formula & case & functional & remark & result \\
\hline
bulk GaP (F-43m) in which 3.12% of the phosphorus sites are occupied by carbon (impurity density 7.7×10²⁰ cm⁻³) & neutral dopants on a regular lattice, r2SCAN cell of the dopant-free crystal, SOC off & LAK on r2SCAN geometries & not checked against measurements & E$_V$ − E$_F$ (undoped host with the same number of holes in jellium) 0.207 eV \\
Mg-doped Ge (Fd-3m, 3.12 at.% substitutional Mg, 1.4×10²¹ cm⁻³) & periodically repeated neutral dopants, lattice constants fixed at the undoped r2SCAN values, no SOC, L-point conduction band edge & r2SCAN & not checked against measurements & depth of E$_F$ below the valence-band edge for rigid undoped-host bands with the same hole count 0.729 eV; rigid-band density of states at the Fermi level of the undoped host at the same hole concentration 6.9e+21 per eV per cm³ \\
Cd-doped γ-InSe (space group R3m), 6.25% Cd on the In sublattice, 1.1×10²¹ cm⁻³ & bulk layered, fixed cell of the undoped crystal (r2SCAN+rVV10), periodic neutral dopants, lower-half site (along z) with 3 Se and 1 In nearest neighbors, 3m site, SOC excluded & LAK on r2SCAN+rVV10 geometries & not checked against measurements; another form is close in energy, and other methods may prefer it & E$_V$ − E$_F$ (undoped host with the same number of holes in jellium) 0.461 eV \\
CdTe (F-43m) with N on 6.25% of the Te sites (9.0×10²⁰ cm⁻³) & periodic array of neutral dopants, at the undoped r2SCAN+rVV10 lattice, no spin-orbit coupling & TASK on r2SCAN geometries & not checked against measurements & E$_V$ − E$_F$ (undoped host with the same number of holes in jellium) 0.198 eV \\